LDA gives Ca2Ni3As (space group #166) (shear strain of +3.6% between the [0001] and [11-20] directions) a density of states within about 0.2 eV of the Fermi energy of 0.558 states/eV per atom.
r2SCAN gives Sc2CoAl (space group P4/mmm) a density of states within about 0.2 eV of the Fermi energy of 0.459 states/eV per atom, an average band velocity magnitude at E_F of 4.246 10⁵ m/s, a DOS spin polarization near E_F of 12.18 %, a Voigt–Reuss–Hill shear modulus of 48.85 GPa, a Young's modulus (Voigt–Reuss–Hill average) of 123.1 GPa and an elastic tensor component C11 of 139.1 GPa.
PBEsol predicts that Ti4MoSi3 (space group Cmmm) has a density of states within about 0.2 eV of the Fermi energy of 0.894 states/eV per atom.
LDA predicts that Sc6Bi2P (space group #189) has a density of states within about 0.2 eV of the Fermi energy of 1.416 states/eV per atom.
HSE06 predicts that TiS (space group P-6m2) (+0.8% biaxial strain in the (11-20) plane) has a density of states within about 0.2 eV of the Fermi energy of 0.097 states/eV per atom.
MS0 predicts that Hf5MoRu4 (space group #123) has a density of states within about 0.2 eV of the Fermi energy of 0.434 states/eV per atom.
AM05 gives Ru4RhNi (space group #156) (at 2.5 GPa) a density of states within about 0.2 eV of the Fermi energy of 1.030 states/eV per atom.
r2SCAN gives ScPt5P (space group #123) a density of states within about 0.2 eV of the Fermi energy of 0.194 states/eV per atom, a Voigt–Reuss–Hill shear modulus of 79.49 GPa, a Young's modulus (Voigt–Reuss–Hill average) of 213.4 GPa, an elastic tensor component C11 of 320.6 GPa, an elastic tensor component C12 of 209.1 GPa and an elastic tensor component C13 of 149.7 GPa.
r2SCAN predicts that WV4 (space group #87) (+2% equibiaxial strain in (001), other strain components zero) has a density of states within about 0.2 eV of the Fermi energy of 1.401 states/eV per atom, an energy difference ΔE with respect to the unstrained lattice of 15.96 meV per atom and a mean in-plane stress σ_∥ (positive = tensile) of 8.884 GPa.
LDA predicts that iron monosilicide (space group #221) (-0.5% [001] uniaxial strain) has a density of states within about 0.2 eV of the Fermi energy of 0.370 states/eV per atom, an energy difference ΔE with respect to the unstrained lattice of 0.360 meV per atom and a longitudinal stress in uniaxial tension (+) or compression (−) of -2.224 GPa.
PBEsol gives Rh4NiCu5 (space group #156) (biaxially strained by -1% in the (0001) plane) (remark: doubtful) a density of states within about 0.2 eV of the Fermi energy of 0.995 states/eV per atom.
optPBE-vdW gives LaRu2Si (space group #63) (at 16 GPa) a density of states within about 0.2 eV of the Fermi energy of 0.676 states/eV per atom.
HSE06+D3(BJ) gives ordered Zr0.5Ti0.5Te2 (space group #10) (-1% [001] uniaxial strain) (remark: doubtful) a density of states within about 0.2 eV of the Fermi energy of 0.199 states/eV per atom.
MVS predicts that CrB-type YCo has a density of states within about 0.2 eV of the Fermi energy of 0.963 states/eV per atom and an average band velocity magnitude at E_F of 1.805 10⁵ m/s.
LDA (VWN) gives Sc5OsPd4 (space group P4/mmm) a density of states within about 0.2 eV of the Fermi energy of 0.534 states/eV per atom.
HSE06 predicts that Ti3Ag3Ir2 (space group #166) has a density of states within about 0.2 eV of the Fermi energy of 0.539 states/eV per atom.